First-principles data

| Crystal | Space group | System | Method | Largest O–ligand distance in the first coordination shell [Å] | Strain along the (001) plane normal [%] |
|---|---|---|---|---|---|
| Zn2SnO4 | Pbam | +1% biaxial strain in the (001) plane | DFT (r2SCAN) | 2.134 | -0.816 |